First-principles data

formula & symmetry & system & functional & remark & result \\
\hline
Ba$_{2}$TiPbO$_{6}$ & Amm2 & - & r2SCAN+rVV10 & doubtful & harmonic average of the effective mass of holes over crystal directions 0.582 mₑ \\
SnHfSiO$_{6}$ & P222$_{1}$ & ordering with P2221 symmetry, 100% of pairs unlike & revPBE & doubtful & harmonic average of the effective mass of holes over crystal directions 3.663 mₑ \\
SnGeSiO$_{6}$ & P2 & - & GGA-PBEsol & doubtful & harmonic average of the effective mass of holes over crystal directions 2.673 mₑ \\
LiSnNO & Pca2$_{1}$ & - & mBJ & - & harmonic average of the effective mass of holes over crystal directions 1.243 mₑ \\
LiBiHf$_{2}$O$_{6}$ & Fm$\bar{3}$m & - & GGA-PBEsol & doubtful & harmonic average of the effective mass of holes over crystal directions 1.716 mₑ \\
Li$_{2}$NbTaO$_{6}$ & R3 & - & PW91 & - & harmonic average of the effective mass of holes over crystal directions 1.797 mₑ \\
YSc$_{4}$In$_{2}$N$_{7}$ & R3m & under biaxial strain of -3% in the (11$\bar{2}$0) plane, other dimensions fixed & GGA-PBEsol & - & harmonic average of the effective mass of holes over crystal directions 0.389 mₑ; strain energy per atom 35.56 meV/atom; mean in-plane normal stress in the tension-positive convention -16.61 GPa \\
Pb3AsPO8 & R3m & at 8 GPa & vdW-DF-C09 & doubtful & harmonic average of the effective mass of holes over crystal directions 1.488 mₑ \\
CaAl$_{2}$ZrO$_{6}$ & P4/mmm & lattice parameters set to SrAl$_{2}$ZrO$_{6}$ values & SCAN & - & harmonic average of the effective mass of holes over crystal directions 0.806 mₑ \\
MgCu$_{2}$O$_{4}$ & I4$_{1}$/a & - & revPBE+D3(BJ) & - & harmonic average of the effective mass of holes over crystal directions 2.885 mₑ \\
Sc$_{2}$Cd$_{3}$SnO$_{8}$ & Cm & - & r²SCAN & - & harmonic average of the effective mass of holes over crystal directions 3.525 mₑ \\
YLuAl₂O₆ & P-3m1 & ε_biax = -1.6% in the (0001) plane & GGA-PBE & - & harmonic average of the effective mass of holes over crystal directions 1.221 mₑ; strain energy per atom 4.773 meV/atom; mean in-plane normal stress in the tension-positive convention -3.979 GPa \\
GaAlSb$_{2}$ & Cm & -1.6% [001] uniaxial strain & r2SCAN+rVV10 & - & harmonic average of the effective mass of holes over crystal directions 0.181 mₑ \\
GaAlAsSb & R3m & under biaxial strain of +1.5% in the (0001) plane & GGA-PBEsol & - & harmonic average of the effective mass of holes over crystal directions 0.095 mₑ; strain energy per atom 4.610 meV/atom; mean in-plane normal stress in the tension-positive convention 1.936 GPa \\
Ti$_{2}$SnSiO$_{8}$ & Pmmm & 4 GPa & r²SCAN & - & harmonic average of the effective mass of holes over crystal directions 1.859 mₑ \\
YSc4InN6 & Cm & - & GGA-PBEsol & - & harmonic average of the effective mass of holes over crystal directions 0.396 mₑ \\